Calculated properties

Within DFT (r2SCAN), orthorhombic PbFe2SnO6(110) [#31] (8.9 Å film) (remark: not the ground state) is found to have an E_vac − E_F of 4.82 eV.
Within SOGGA, orthorhombic LaZrCu(001) [#63] (9.9 Å film) is found to have an E_vac − E_F of 3.34 eV.
Within DFT-PBEsol, hexagonal Ta2CN(11-20) [#187] (4.5 Å film) is found to have an E_vac − E_F of 4.21 eV.
tetragonal GaSn2Sb(110) [#122] (11.2 Å film) was studied in DFT-PBEsol, where its E_vac − E_F equals 4.22 eV.
Within rev-vdW-DF2, a (100) film of PdAuAg (about 9 Å thick (on the ordered crystal's own axes), with Cd for the outermost Ag) is found to have an E_vac − E_F of 4.87 eV.
Within DFT-PBEsol, a (10-11) thin film of Mn3Sn2 (about 9 Å thick) (remark: not the ground state; doubtful) is found to have an E_vac − E_F of 4.62 eV.
A sheet of MnCoTe2 [P-4m2] (2 layers) was studied in r²SCAN+rVV10 (remark: doubtful), where its E_vac − E_F equals 4.99 eV.
Within HSEsol, a neutral vacancy on the sulfur sublattice (site 6 of 6) in a sheet of TaSn3S6Se2 (36-atom cell) (remark: doubtful) is found to have an E_vac − E_F of 5.28 eV.